- Mo(211) + 4.1 N/nm² (adsorbed on the bare surface), reaction 1/2 N2(g) → N(surface), 0.97 nm² cell: rev-vdW-DF2//r²SCAN+rVV10 (remark: r2SCAN+rVV10 missed its lab check; a rebuilt layer, which a real surface needn't reach; r2SCAN+rVV10's magnetism here may be an artefact) mean reaction energy (from zero up to this coverage) -1.58 eV, mean reaction energy (from 2.1 per nm² up to this coverage) -1.58 eV
- Al(CH3)2–H bond-breaking step AlH(CH3)2* → Al(CH3)2* + H* on Al-terminated Al3Ti(110) with 3.6 CH3CH(CH3)O nm⁻² preadsorbed, 1.4 nm² cell: r²SCAN+rVV10//rev-vdW-DF2 (remark: the same calculation in rev-vdW-DF2 missed its lab check on clean surfaces' barriers; the layer rearranges into a higher form than its reference, and a lower one may exist; the barrier may be too low, as DFT didn't follow the whole path) energy of the transition state relative to the gas-phase reactant -0.11 eV
- ZrC [Fm-3m, #225], Mn interstitial migration: PBEsol on r²SCAN geometries (remark: not checked against measurements) migration barrier (in all three dimensions) 0.88 eV, solution energy at the highest saddle (against bulk Mn) 6.68 eV
- Pbcn TiO2 (100) slab model (α-PbO2 prototype, 6 cation layers, no substrate), indexed on a 4.5 × 5.5 × 4.9 Å cell, with 1 H2O taken up on each face per 27 Å² cell: one-shot HSE06 on r²SCAN+rVV10 orbitals and geometries (remark: not checked against measurements; sensitive to the arrangement of H; one-shot gaps come out too wide in this compound; the k-mesh can miss a band edge) electron affinity (mean of both faces) 3.46 eV, calculated band gap (counting any surface states) 4.64 eV
- a-In–Ga–Zn–O with cation ratio In:Ga:Zn = 5:1:6, Zn atom (bonded to 5 O; to 4 O without the defect; 2.05 Å from the defect) at an O vacancy holding one H (charge +1; as H on metal; the missing O was bonded to 2 In and 2 Zn; nearest metals Zn at 2.0 Å, In at 2.1 Å, In at 2.1 Å, Ga at 3.7 Å and Ga at 3.7 Å): r²SCAN (remark: not checked against measurements; a learned potential made the glass; includes a lasting rearrangement of the glass; without the cell's charged background, about 0.2 eV higher per unit of positive charge; with the core hole its sign may differ) initial-state Zn 1s binding-energy shift (relative to its element's mean in the defect-free film) 0.07 eV, initial-state Zn 1s binding-energy shift (relative to the same atom without the defect) 0.15 eV
- structurally distorted (100)-oriented cubic TaN with a bare surface, surface Ta atom (bonded to 5 N, and to Cl and Mo of the adsorbate; 0.5 Å below the adsorbate-free surface's top heavy atom; one of 2 alike) beside reacted MoOCl4 (split into Cl4Mo (on N and Ta) and O (on Ta)), coverage 0.65 per nm²: r²SCAN on r²SCAN+rVV10 geometries (remark: the thin slab distorts; the surface is metastable, as it has a lower form; other products may be lower) Bader charge of Ta (ground state) 1.92 e, Bader charge of Ta (with the core hole, counting its charge) 1.43 e, range of the initial-state Ta 4f7/2 shifts over the like atoms (highest less lowest) 0.07 eV
- clean (111) surface of aluminum, surface Al atom (bonded to 6 Al, and to N of the adsorbate; 0.6 Å above the adsorbate-free surface's top heavy atom; one of 2 alike) beside intact adsorbed Ti(NMe2)4, coverage 0.91 per nm²: PBEsol ΔSCF on r²SCAN+rVV10 geometries (remark: its lab check passed, but had no case like this; partly dissociated, with a bond stretched by over 18%) core-level Al 2p3/2 binding energy (from the Fermi level, calibrated to one measured line) 72.93 eV, core-level Al 2p3/2 binding-energy shift (relative to the substrate's own line) 0.29 eV
- a-In–Ga–Zn–O with cation ratio In:Ga:Zn = 1:1:4, Ga atom (bonded to 4 O; 3.73 Å from the defect) at an O vacancy (charge +2; the missing O was bonded to 1 In and 2 Zn; nearest metals Zn at 1.9 Å, Zn at 2.2 Å, Zn at 2.6 Å, In at 3.0 Å and In at 3.4 Å): HSE06 on r²SCAN geometries (remark: such values missed their lab check; a learned potential made the glass) quadrupole coupling C_Q of ⁷¹Ga 15.7 MHz
- (111) face of bare silver, ordered monolayer of the thiol C11H25NS (R-SH → RS* + ½ H2, R = 11-aminoundecyl), 3.97 molecules per nm², 2 per cell: rev-vdW-DF2 (remark: this kind of calculation missed its lab check; without the metal adatoms that real thiolates bind; such tilts were far too large) mean tilt of the tails from the surface normal 47.5 degrees
- β-Si3N4(0001) with 6.0 OH and 6.0 NH per nm², band of the antisymmetric C-H stretch of CH3 bonded to N (the higher in wavenumber of 2 such; 3 modes per cell) at the reacting site after the step O-H* + Hf(NMe2)4 → O-Hf(NMe2)3* + HNMe2, 1.5 nm² cell: r²SCAN+rVV10 (remark: such values missed their lab check in r2SCAN+rVV10; the product may have lower forms) harmonic wavenumber (intensity-weighted mean) 3090 cm-1, anharmonic wavenumber (Morse estimate) 2960 cm-1, harmonic wavenumber with D in place of H 2286 cm-1
- O-deficient, La-doped monoclinic HfO2 (P21/c), 6.25% of cation sites holding La and 1.56% of O sites empty for charge neutrality, clamped to the polar phase's (001) plane at 0% biaxial strain, in its own lowest orientation, one quasi-random Hf30La2O63 cell: r²SCAN (remark: not checked against measurements) mean static permittivity (at fixed strain) 18.6, static permittivity normal to the film (at fixed strain, with its long axis along the film's normal and its twofold axis in the film's plane) 16.0, mean optical permittivity 4.56, lowest principal static permittivity (at fixed strain) 15.6, middle principal static permittivity (at fixed strain) 19.9, highest principal static permittivity (at fixed strain) 20.2
- clean (010)-oriented NiSi surface (Pnma convention, b shorter than a and c), C atom (in C4H9S; bonded to 2 H, C and S) of reacted BuSH (split into C4H9S (on Si) and H (on Si)), coverage 0.89 per nm²: RPBE ΔSCF on r²SCAN+rVV10 geometries (remark: not checked against measurements; the thin slab distorts; the surface is metastable, as it has a lower form; other products may be lower) core-level C 1s binding-energy shift (relative to C bonded to 2 H, C and S in gaseous BuSH, after adding the adsorbate-free surface's work function) -1.83 eV
- ordered AlSb0.125As0.875 [F-43m, #216], substitutional Nb impurity at the Al site (Nb_Al), an ordered alloy, on the 16e site with 4 As neighbours at a mean 2.48 Å: r²SCAN with HSE06 band edges zero phonon line (electron capture at charge +1) 1.17 eV, relaxation energy (electron capture at charge +1) 0.13 eV, mean phonon energy (electron capture at charge +1) 38 meV, lower bound on the Huang Rhys factor (electron capture at charge +1) 3.4, classical barrier to nonradiative capture (electron capture at charge +1) 2.05 eV, emission width at 300 K (electron capture at charge +1) 0.21 eV
- polar orthorhombic (Pca21) ZrO2 with Ce on 12.5% of the cation sites, (001) film at +2% biaxial strain, one quasi-random Zr28Ce4O64 cell: r²SCAN+rVV10 mean in-plane stress (positive if tensile) 7.4 GPa
- the aqueous conversion of [Au(SO4)(OH)(H2O)2] (square planar, singlet, ligand bound by 1 sulfuryl O) to [Au(HSO4)(OH)2(H2O)] (square planar, singlet, ligand bound by 1 sulfuryl O, protonated at sulfuryl O), balanced by liquid water; ligand, in any protonation state: sulfate: ωB97M-V/SMD//B3LYP-D4 with no outer waters (remark: not checked against measurements) standard Gibbs energy change at 25 °C -3.7 kJ/mol
- SiF3-C2H5 cluster (modelling a low-k film, as deposited or after a plasma) undergoing Si-C bond cleavage by HF2⁻ in water, 3 further explicit waters, etchant at 1 mol/L, associative path: r²SCAN-D4/SMD//B3LYP-D4 (remark: this method missed its lab check) Gibbs energy of the reactant complex relative to the separated reactants (25 °C) 23.2 kJ/mol, Gibbs energy of the first transition state relative to the separated reactants (Si-F forms, 25 °C) 31.1 kJ/mol, Gibbs energy of the first intermediate relative to the separated reactants (adduct, 25 °C) 2.8 kJ/mol, Gibbs energy of the second transition state relative to the separated reactants (Si-F forms and H transfer, 25 °C) 30.8 kJ/mol, Gibbs energy of the second intermediate relative to the separated reactants (adduct, 25 °C) 29.6 kJ/mol, Gibbs energy of the third transition state relative to the separated reactants (Si-C breaks and H transfer, 25 °C) 95.5 kJ/mol
- bare Ru(0001), C atom (bonded to H and 2 C, and to Ru of the surface; one of 4 alike) of intact adsorbed CpH, coverage 0.99 per nm²: RPBE ΔSCF on r²SCAN+rVV10 geometries (remark: its lab check passed, but had no case like this) core-level C 1s binding energy (from the Fermi level, calibrated to one measured line) 284.02 eV
- anatase-type TiO2 doped with 1 Ti-site B and 1 O-site F per 16 formula units, lowest arrangement found, stress-free, space group P1, the ideal anatase cell's axes a ≤ b: LDA (remark: the same calculation in r2SCAN+rVV10 missed its lab check; the cell is polar, so this may be a frozen ferroelectric's response) soft-mode frequency along a 259 cm-1, soft-mode frequency along b 255 cm-1, soft-mode frequency along c 341 cm-1, soft-mode share of the ionic permittivity along a 0.26, soft-mode share of the ionic permittivity along b 0.35, soft-mode share of the ionic permittivity along c 0.20
- a-InGaO (In:Ga = 1:2), O atom (neighbours Ga at 1.82 Å (which has 5 O), Ga at 1.97 Å (5 O), In at 2.09 Å (5 O)), defect-free, quenched sample 5, 1 eV broadening, energy scale calibrated to ZnO's measured peak: r²SCAN with a full core hole (remark: such values missed their lab check; a learned potential made the glass) onset of the O K-edge absorption (where the cross-section reaches 0.25 Mb) 531.75 eV, centroid of the O K-edge absorption (over 528 to 548 eV) 539.12 eV, peak energy of the O K-edge absorption (1st of 2 peaks) 536.1 eV, peak energy of the O K-edge absorption (2nd of 2 peaks) 538.8 eV
- wurtzite AlN, O–Ge complex (O_N–Ge_Al), charge -1, spin 1/2, about C1 symmetry, nucleus: Al with 1 O at 1.84 Å and 3 N at 1.90 to 1.96 Å, 2.77 Å from the atom with the most spin: r²SCAN on HSE06 geometries (remark: this charge is never the stable one) net spin on the atom (in its Voronoi cell) 0.121 electrons
- elementary step AlH(CH3)I* → Al(CH3)I* + H* on the Al/Cu-terminated θ-CuAl2(101) surface: rev-vdW-DF2 Al-H distance in the transition state (breaking bond) 2.70 Å, magnitude of the transition state's imaginary frequency (rigid slab) 191 cm-1, net Bader charge on the adsorbate in the transition state -0.19 e, zero-point correction to the forward barrier -0.05 eV
- surface-hydroxylated bixbyite-structured In2O3(111) bearing 3.4 bridge-bonded OH per nm², surface In atom (bonded to 5 O, and to N of the adsorbate; 1.6 Å below the adsorbate-free surface's top heavy atom) beside reacted Hf(NMe2)4 (turned into C8H25HfN4 (with H from the slab, on In and O)), coverage 0.56 per nm²: PBEsol ΔSCF on r²SCAN+rVV10 geometries (remark: its lab check passed, but had no case like this; its calibration, in a metal, may not carry over; other products may be lower) core-level In 3d5/2 binding energy (from the vacuum level of the adsorbate-free surface, calibrated to one measured line) 448.34 eV
- polar orthorhombic (Pca21) ZrO2 with Ba on 3.12% of the cation sites and W on 3.12% of the cation sites, stress-free, one quasi-random Zr30BaWO64 cell: GGA-PBEsol (remark: not checked against measurements) lattice constant a 5.279 Å, lattice constant b 5.076 Å, lattice constant c 5.098 Å
- a-GaZnO (Ga:Zn = 2:1), Zn atom (bonded to 4 O at 1.89 to 2.00 Å), defect-free, quenched sample 8: HSE06 on r²SCAN geometries (remark: such values missed their lab check; a learned potential made the glass; the sign means little, as η is near 1) quadrupole coupling C_Q of ⁶⁷Zn 20.7 MHz